Within r2SCAN-L, Ru2Pt in I4/mmm is found to have a DOS within ~0.2 eV of EF of 0.900 states/eV per atom and a mean magnitude of the group velocity on the Fermi surface of 5.331 10⁵ m/s. Within PBEsol, MnPt2 in Immm (remark: not the ground state) is found to have a DOS within ~0.2 eV of EF of 1.141 states/eV per atom, a mean magnitude of the group velocity on the Fermi surface of 3.479 10⁵ m/s, a spin polarization P close to the Fermi level of 49.28 %, a Voigt–Reuss–Hill shear modulus of 74.92 GPa, a Hill-averaged Young's modulus of 201.0 GPa and a largest atomic spin magnetic moment of 3.326 μ_B. Within LDA, TiS2 in P63mc (+2.4% biaxial strain in the (0001) plane, other dimensions held) is found to have a DOS within ~0.2 eV of EF of 0.234 states/eV per atom, an E_strained − E_unstrained of 11.67 meV atom⁻¹ and a half-trace of the in-plane stress tensor (compression negative) of 4.256 GPa. L21 TiCu2Al (-1% biaxial strain parallel to (110)) was studied in HISS, where its DOS within ~0.2 eV of EF equals 0.312 states/eV per atom, its mean magnitude of the group velocity on the Fermi surface equals 6.916 10⁵ m/s, its E_strained − E_unstrained equals 2.554 meV atom⁻¹ and its half-trace of the in-plane stress tensor (compression negative) equals -3.111 GPa. TiPdGe in P-62m was studied in LAK, where its DOS within ~0.2 eV of EF equals 0.449 states/eV per atom. Within r2SCAN, YMgPd6 in P4/mmm is found to have a DOS within ~0.2 eV of EF of 0.841 states/eV per atom. Within PBEsol, VWN2 in Pmm2 is found to have a DOS within ~0.2 eV of EF of 0.456 states/eV per atom, a mean magnitude of the group velocity on the Fermi surface of 4.004 10⁵ m/s, a Voigt–Reuss–Hill shear modulus of 246.3 GPa, a Hill-averaged Young's modulus of 607.8 GPa, a VRH Poisson's ratio of 0.234 and a polycrystalline longitudinal sound velocity of 7.752 km s⁻¹. RuZnGaAl in F-43m was studied in HSE03, where its DOS within ~0.2 eV of EF equals 0.422 states/eV per atom and its mean magnitude of the group velocity on the Fermi surface equals 6.949 10⁵ m/s.